compound; symmetry; case; method; remark; energy of the highest transition state relative to the substitutional impurity [eV]
Ta; #136; cobalt hopping between interstitial positions; PBEsol on r²SCAN geometries; the same calculation in r2SCAN missed its lab check; 2.73